PtCr3N (No. 166), O replacing N (O(N)), 1 out of 7 by r²SCAN => electronic density of states near the Fermi level (within about 0.4 eV) 0.912 states/eV per atom, degree of spin polarisation around EF 59.08 %, maximum spin magnetic moment on a single atom 2.288 μ_B
PtSn2TiS8 (No. 10), neutral S monovacancy (V(S)) (next to 1 Pt and 2 Sn), pure-element reservoirs, 24-atom supercell by SevenNet-0 (machine-learned potential) (remark: doubtful: it includes the strain energy of another functional's geometry) => energy of formation 0.55 eV
Au5Ni (No. 12), (100) surface plane, 4.4-Å-thick slab by GGA-PBEsol (remark: doubtful: the cell's symmetry or starting geometry may have kept it from a lower structure) => electronic density of states near the Fermi level (within about 0.2 eV) 0.740 states/eV per atom
CuKS (No. 62), Ni replacing Cu (Ni(Cu)), 1 out of 8 by r2SCAN+rVV10 => M_tot per cell 1 μ_B, maximum spin magnetic moment on a single atom 0.886 μ_B
Ga2Y2S (No. 12) by GGA-PBEsol => electronic density of states near the Fermi level (within about 0.4 eV) 0.243 states/eV per atom
Sn4Ir (No. 125), (100) surface plane, 6.3-Å-thick slab by WC (remark: doubtful: it includes the strain energy of another functional's geometry) => surface energy 0.68 J m⁻²
H4MnPO5F (No. 2) by r2SCAN+rVV10 => maximum spin magnetic moment on a single atom 4.426 μ_B
Al2CuSc3 (No. 123), (101) surface plane, 9.2-Å-thick slab by SevenNet-0 (machine-learned potential) => surface energy 1.43 J m⁻²